Simulation summary

crystal, system, method, remark, net Rh GPC at 100 °C [atoms/nm²]
thermal ALD of rhodium films on the Rh(111) substrate by sequential exposures to [Rh(acac)3] and O3, "doses: 10 Pa for 2 s then 100 Pa for 10 s, with 5 s purges, acac: acetylacetonate", a mean-field microkinetic model on r2SCAN+rVV10//rev-vdW-DF2 (worse than guessing on published processes), "this model missed its lab check; the model has no sink for the precursor's carbon, so any that stays limits growth; the slab's lower magnetic state isn't used; no growth of Rh, with solid RhO2 favoured; that may be false, as this functional puts deposition too far uphill", 0.00